First-principles data

rhombohedral NbReS$_2$Se$_2$ (No. 160)
functional: optB88-vdW
atomic volume: 20.0 Å³/atom